First-principles data

crystal & space group & case & theory & remark & result \\
\hline
HfPd3Te7Se & P3m1 & S substituting for Te (site 2 of 7), 1 in 21 & HISS & - & density of states within about 0.4 eV of the Fermi energy 0.309 states/eV per atom \\
TlHCl2 & P21/m & sheet, 3 layers & HISS+SOC & - & calculated minimum direct band gap 4.290 eV \\
BaSr2Mg2As4 & C2/m & - & PET-OMat-S (machine-learned potential) & - & formation energy per atom -0.95 eV/atom \\
La2Rh2Ga & Cmce & - & SG4 & - & calculated electronic band gap 0.00 eV \\
Mg2Zn3S4Se & Cm & (010) surface, 7.8 Å film & HISS+SOC & - & calculated minimum direct band gap 4.208 eV \\
CuHfNS & R-3m & (11-20) surface, 7.2 Å film & r²SCAN+D3(BJ)-ATM & - & surface energy per unit area 1.33 J/m² \\
Na2CaGeCl6 & R3 & - & r²SCAN & - & calculated largest gap near E_F 4.391 eV; calculated E_LUMO − E_HOMO 4.391 eV \\
W2Mo3S9Se & Cm & - & r²SCAN+D3(BJ) & - & mean interlayer spacing ⟨d⟩ 6.213 Å \\
Ni2HfGe2 & I4/mmm & (100) surface, 7.6 Å film & WC & doubtful: it includes the strain energy of another functional's geometry & surface energy per unit area 2.02 J/m² \\
VCrIrSi & F-43m & - & PBEsol+DMFT & - & highest long-lived on-site d-electron moment in the paramagnetic (PM) phase 0.179 Bohr magnetons; instantaneous d-shell moment (maximum over sites) 1.832 Bohr magnetons; ratio of the quasiparticle effective mass to the band mass 1.210 \\
InNbO3 & R-3 & 2D slab, 2 layers & rVV10 & - & calculated minimum direct band gap 1.608 eV \\
Ga2Al2P3Sb & Pm & - & GW (G₀W₀@r²SCAN) & - & calculated largest gap near E_F 1.057 eV; calculated E_LUMO − E_HOMO 1.057 eV \\
IrCuAl2 & Cmme & - & optB88-vdW & - & density of states within about 0.4 eV of the Fermi energy 0.089 states/eV per atom \\
RbSnBi & P63mc & Pb substituting for Sn, 1 in 8 & r²SCAN+rVV10 & - & ΔE_sub 0.00 eV \\
ScAu4Zn3 & P4/mmm & neutral V_{Sc} defect, 32-atom cell & HSE06 & - & density of states within about 0.4 eV of the Fermi energy 0.300 states/eV per atom \\
La5Cu4Zn & P4/mmm & (101) surface, 10.6 Å film & r²SCAN & - & surface energy per unit area 1.07 J/m² \\
Mg3Y2 & P4/mmm & (110) surface, 5.3 Å film & MEAM (force field) & - & surface energy per unit area 1.06 J/m² \\
InSeO3F & P21/m & (100) surface, 8.4 Å film & r²SCAN+rVV10 & - & ionization potential 7.94 eV \\
Mg6Bi2N & Fm-3m & (111) surface, 15.6 Å film & mTASK & - & density of states within about 0.2 eV of the Fermi energy 0.165 states/eV per atom \\
Ag3In5Sn & Cm & neutral In vacancy (site 2 of 5), 27-atom cell, from the pure elements & r²SCAN & - & defect formation energy 0.41 eV \\
Mg3Ir2Cu & C2/m & Ag substituting for Ir, 1 in 8 & PBEsol & - & ΔE_sub 0.08 eV \\
NbTi3Si3Ge & Pm & neutral Nb vacancy, 32-atom cell & r²SCAN+D3(BJ) & doubtful: the cell, or its vacuum, may be too small for this result & density of states within about 0.4 eV of the Fermi energy 0.479 states/eV per atom \\
BaZnP & - & thin (010)-oriented layer, about 12 Å thick (on the ordered crystal's own axes) & PBEsol & - & conduction band minimum below the vacuum level 2.75 eV \\
AgAl6 & R-3m & neutral Ag_{Al} defect (site 1 of 3), 28-atom cell & MS0 & - & density of states within about 0.4 eV of the Fermi energy 0.338 states/eV per atom \\